Calculated properties

Compound  Symmetry  System  Method  Remark  Result
Cu  Fm-3m  F-H pair (F on Cu's site and interstitial H), 108-site supercell, 2.76 Å apart, sharing 3 host neighbours, H beside 6 Cu  r2SCAN meta-GGA  not checked against measurements  Eb (positive if bound) 0.069 eV
single Li atom on unsupported 1H-phase WSe2 monolayer with a W vacancy and three of the Se atoms bonded to it also missing, cut from the upper face  -  -  r²SCAN+rVV10  this method missed its lab check  binding energy at the most stable site, relative to the free atom (positive = bound) 2.65 eV; transition-state energy relative to the isolated atom, for passage through the sheet -2.40 eV; most favourable site energy per Li atom relative to bulk Li -1.02 eV; transition-state energy for passing through the sheet, relative to bulk Li -0.78 eV; energy at the most stable site relative to an adatom on the pristine sheet -1.45 eV; energy at the through-sheet saddle point with respect to an adatom on the defect-free sheet -1.20 eV